Calculations on the reaction Hf(NMe2)4 → Hf(NMe2)3* + NMe2* (Hf(NMe2)4 = tetrakis(dimethylamido)hafnium) on clean Ru(0001) surface (1.01 nm² cell, gas at 10 Pa) with transition-state theory on optB88-vdW//r2SCAN+rVV10 (remark: r2SCAN+rVV10 missed its lab check on sticking probabilities; crowded by its periodic images; with estimated vibrations) yield a log k (base 10, k in s⁻¹) for the surface reaction from the adsorbed state at 250 °C of 7.4.

With transition-state theory on rev-vdW-DF2//r2SCAN+rVV10, we obtain for the reaction [C2H5O]* + RuCp2 → C5H5* + [C2H5O]Ru(C5H5) (RuCp2 = bis(cyclopentadienyl)ruthenium) at a full inhibitor layer of ethanol (bound by EtOH → C2H5O* + ½ H2; 4.7 per nm²) on clean Cu(111) surface (1.48 nm² cell, gas at 10 Pa) (remark: not checked against measurements; a lower path may exist; an inhibitor lifts off the surface, over an unknown barrier; from a constrained structure, not a true saddle; the true top may be higher; with estimated vibrations) a log k (base 10, k in s⁻¹) for the surface reaction from the adsorbed state at 250 °C of -14.8.

With transition-state theory on HSE06-D3(BJ)//r2SCAN+rVV10, we obtain for the reaction SiMe(NMe2)3 → SiMe(NMe2)2* + NMe2* (SiMe(NMe2)3 = tris(dimethylamino)(methyl)silane) on a-Al2O3 (7.2 OH/nm²) (1.11 nm² cell, gas at 10 Pa) (remark: r2SCAN+rVV10 missed its lab check on sticking probabilities; a lower path may exist; one patch of a glass that a learned potential made; the slab has a lower form; with estimated vibrations) a log k (base 10, k in s⁻¹) for the surface reaction from the adsorbed state at 250 °C of -3.9.

Calculations on the reaction Hf(OiPr)4 → Hf(OiPr)3* + OiPr* (Hf(OiPr)4 = tetraisopropoxohafnium) on a-WO3 surface (4.1 OH nm⁻²) representing the native oxide of tungsten (1.46 nm² cell, gas at 10 Pa) with transition-state theory on ωB97M-V//r2SCAN+rVV10 (remark: r2SCAN+rVV10 missed its lab check on sticking probabilities; one patch of a glass that a learned potential made; with estimated vibrations) yield a log k (base 10, k in s⁻¹) for the surface reaction from the adsorbed state at 250 °C of 2.5.

Calculations on the reaction [C5H7O2]* + Ru(tmm)(CO)3 → [C5H7O2]Ru(tmm)(CO)2* + CO (Ru(tmm)(CO)3 = tricarbonyl(trimethylenemethane)ruthenium) at a full inhibitor layer of acetylacetone (enol) (bound by Hacac + OH* → C5H7O2* + H2O; 2.0 per nm²), less one molecule per cell, on a-TiO2 (4.1 OH/nm²) (1.46 nm² cell, gas at 10 Pa) with transition-state theory on ωB97M-V//r2SCAN+rVV10 (remark: not checked against measurements; an unconfirmed saddle; one patch of a glass that a learned potential made; with estimated vibrations) yield a log k (base 10, k in s⁻¹) for the surface reaction from the adsorbed state at 250 °C of -5.4.

With transition-state theory on HSE06-D3(BJ)//r2SCAN+rVV10, we obtain for the reaction [C4H9O3P]H* + HfCp(NMe2)3 → [C4H9O3P]Hf(C5H5)(NMe2)2* + HNMe2 (HfCp(NMe2)3 = (cyclopentadienyl)tris(dimethylamido)hafnium) at a full inhibitor layer of butylphosphonic acid (bound by BuPO3H2 + OH* → PC4H10O3* + H2O; 3.3 per nm²), less one molecule per cell, on a-HfO2 (6.7 OH/nm²) (1.19 nm² cell, gas at 10 Pa) (remark: not checked against measurements; from a constrained structure, not a true saddle; one patch of a glass that a learned potential made; with estimated vibrations) a log k (base 10, k in s⁻¹) for the surface reaction from the adsorbed state at 250 °C of 3.0.

Calculations on the reaction [C11H19O2]* + Ru(EtCp)2 → EtCp* + [C11H19O2]Ru(EtCp) (Ru(EtCp)2 = bis(ethylcyclopentadienyl)ruthenium) at a full inhibitor layer of 2,2,6,6-tetramethyl-3,5-heptanedione (enol) (bound by Hthd + NH2* → C11H19O2* + NH3; 1.7 per nm²), less one molecule per cell, on amorphous Si3N4 with 4.3 NH2 and 4.3 NH per 100 Å² of surface (1.16 nm² cell, gas at 10 Pa) with transition-state theory on ωB97M-V//r2SCAN+rVV10 (remark: not checked against measurements; crowded by its periodic images; from a constrained structure, not a true saddle; its edge-sharing tetrahedra may be unusually reactive; one patch of a glass that a learned potential made; the reference layer relaxed to a lower form; the slab has a lower form; with estimated vibrations) yield a log k (base 10, k in s⁻¹) for the surface reaction from the adsorbed state at 250 °C of -61.1.

With transition-state theory on HSE06-D3(BJ)//r2SCAN+rVV10, we obtain for the reaction [C5H9O2]* + Ru(tmm)(CO)3 → [C5H9O2]Ru(tmm)(CO)2* + CO (Ru(tmm)(CO)3 = tricarbonyl(trimethylenemethane)ruthenium) at a full inhibitor layer of pivalic acid (bound by tBuCOOH + OH* → C5H9O2* + H2O; 0.7 per nm²) on methylated a-SiO2 (SiOCH model) with 2.8 Si-CH3 and 1.4 OH per nm² (1.45 nm² cell, gas at 10 Pa) (remark: not checked against measurements; an unconfirmed saddle; one patch of a glass that a learned potential made; the slab may have a lower form; with estimated vibrations) a log k (base 10, k in s⁻¹) for the surface reaction from the adsorbed state at 250 °C of -7.8.

Calculations on the reaction [C2H3O2]* + Ru(dmbd)(CO)3 → [C2H3O2]Ru(dmbd)(CO)2* + CO (Ru(dmbd)(CO)3 = tricarbonyl(2,3-dimethylbutadiene)ruthenium) at a full inhibitor layer of acetic acid (bound by AcOH → C2H3O2* + ½ H2; 5.6 per nm²) on TiN (100), bare (1.78 nm² cell, gas at 10 Pa) with transition-state theory on optB88-vdW//r2SCAN+rVV10 (remark: not checked against measurements; from a constrained structure, not a true saddle; its electronic state is in doubt; with estimated vibrations) yield a log k (base 10, k in s⁻¹) for the surface reaction from the adsorbed state at 250 °C of -29.0.

With transition-state theory on HSE06-D3(BJ)//r2SCAN+rVV10, we obtain for the reaction O-H* + HfCp2Me2 → O-Hf(C5H5)2Me* + CH4 (HfCp2Me2 = bis(cyclopentadienyl)dimethylhafnium) on amorphous MoO3 with 4.1 OH per nm² (a model of molybdenum's native oxide) (1.46 nm² cell, gas at 10 Pa) (remark: r2SCAN+rVV10 missed its lab check on sticking probabilities; an upper limit; from a constrained structure, not a true saddle; one patch of a glass that a learned potential made; with estimated vibrations) a log k (base 10, k in s⁻¹) for the surface reaction from the adsorbed state at 250 °C of 4.3.

Calculations on the reaction [C4H10O3P]* + Ru(tmm)(CO)3 → [C4H10O3P]Ru(tmm)(CO)2* + CO (Ru(tmm)(CO)3 = tricarbonyl(trimethylenemethane)ruthenium) at a full inhibitor layer of butylphosphonic acid (bound by BuPO3H2 + H* → PC4H10O3* + H2; 5.1 per nm²) on Si(100)-(2×1), with one H on each dimer atom (1.18 nm² cell, gas at 10 Pa) with transition-state theory on HSE06-D3(BJ)//r2SCAN+rVV10 (remark: not checked against measurements; from a constrained structure, not a true saddle; with estimated vibrations) yield a log k (base 10, k in s⁻¹) for the surface reaction from the adsorbed state at 250 °C of -46.4.

Calculations on the reaction Hf(MeCp)2Me(OMe) → Hf(MeCp)2(OMe)* + Me* (Hf(MeCp)2Me(OMe) = methoxo(methyl)bis(methylcyclopentadienyl)hafnium) at a full inhibitor layer of ethanol (bound by EtOH → C2H5O* + ½ H2; 6.7 per nm²), less one molecule per cell, on clean W(110) surface (1.48 nm² cell, gas at 10 Pa) with transition-state theory on optB88-vdW//r2SCAN+rVV10 (remark: not checked against measurements; an unconfirmed saddle; the reference layer relaxed to a lower form; with estimated vibrations) yield a log k (base 10, k in s⁻¹) for the surface reaction from the adsorbed state at 250 °C of -9.9.

Calculations on the reaction AlEt3 → AlEt2* + Et* (AlEt3 = triethylaluminium) at a full inhibitor layer of butanethiol (bound by BuSH → C4H9S* + ½ H2; 5.9 per nm²), less one molecule per cell, on bare Mo(110) (1.54 nm² cell, gas at 10 Pa) with transition-state theory on rev-vdW-DF2//r2SCAN+rVV10 (remark: not checked against measurements; from a constrained structure, not a true saddle; the inhibitors move aside, over an unknown barrier; the top may be a constrained point on the way into the layer; with estimated vibrations) yield a log k (base 10, k in s⁻¹) for the surface reaction from the adsorbed state at 250 °C of -20.8.

Calculations on the reaction Ru(tmm)(CO)3 → Ru(tmm)(CO)2* + CO (Ru(tmm)(CO)3 = tricarbonyl(trimethylenemethane)ruthenium) at a full inhibitor layer of bis(dimethylamino)dimethylsilane (bound by SiMe2(NMe2)2 + H* → SiC4H12N* + C2H7N; 3.1 per nm²) on a-Ta2O5 (4.7 OH/nm²) (1.27 nm² cell, gas at 10 Pa) with transition-state theory on HSE06-D3(BJ)//r2SCAN+rVV10 (remark: not checked against measurements; from a constrained structure, not a true saddle; one patch of a glass that a learned potential made; the slab has a lower form; with estimated vibrations) yield a log k (base 10, k in s⁻¹) for the surface reaction from the adsorbed state at 250 °C of -30.7.

Calculations on the reaction MoO2Cl2 → MoO2Cl* + Cl* at a full inhibitor layer of aniline (bound by aniline + OH* → C6H6N* + H2O; 4.3 per nm²), less one molecule per cell, on a-InGaZnO4 (6.9 OH/nm²) (1.16 nm² cell, gas at 10 Pa) with transition-state theory on optB88-vdW//r2SCAN+rVV10 (remark: not checked against measurements; one patch of a glass that a learned potential made; the slab has a lower form; with estimated vibrations) yield a log k (base 10, k in s⁻¹) for the surface reaction from the adsorbed state at 400 °C of 4.7.

With transition-state theory on optB88-vdW//r2SCAN+rVV10, we obtain for the reaction O-H* + Ru(EtCp)2 → O-Ru(EtCp)* + EtCpH (Ru(EtCp)2 = bis(ethylcyclopentadienyl)ruthenium) at a full inhibitor layer of acetylacetone (enol) (bound by Hacac + OH* → C5H7O2* + H2O; 2.8 per nm²) on wz-CoO(0001) with 5.7 bridging OH nm⁻², as a model of the native oxide on cobalt (1.40 nm² cell, gas at 10 Pa) (remark: not checked against measurements; a higher saddle may lie on the way; an unconfirmed saddle; other bonds change too; this method nearly closes the oxide's gap; with estimated vibrations) a log k (base 10, k in s⁻¹) for the surface reaction from the adsorbed state at 250 °C of -22.9.

With transition-state theory on optB88-vdW//r2SCAN+rVV10, we obtain for the reaction Ru(tmm)(CO)3 → Ru(tmm)(CO)2* + CO (Ru(tmm)(CO)3 = tricarbonyl(trimethylenemethane)ruthenium) at a full inhibitor layer of acetic acid (bound by AcOH + OH* → C2H3O2* + H2O; 4.5 per nm²) on hydroxylated m-ZrO2(-111) slab carrying 4.5 bridging OH per nm² (1.33 nm² cell, gas at 10 Pa) (remark: not checked against measurements; from a constrained structure, not a true saddle; with estimated vibrations) a log k (base 10, k in s⁻¹) for the surface reaction from the adsorbed state at 250 °C of -21.5.

Calculations on the reaction O-H* + MoO2Br2 → O-MoOBr2(OH)* on model native oxide of Cu: Cu2O(100), bridging OH coverage 5.6 per nm² (1.43 nm² cell, gas at 10 Pa) with transition-state theory on optB88-vdW//r2SCAN+rVV10 (remark: r2SCAN+rVV10 missed its lab check on sticking probabilities; an electron probably moves on adsorption; its electronic state is in doubt; with estimated vibrations) yield a log k (base 10, k in s⁻¹) for the surface reaction from the adsorbed state at 250 °C of 3.1.